rSCAN run on Cu₂Al₉ (P2₁/c) finished: density of states within about 0.4 eV of the Fermi level = 0.316 states/eV per atom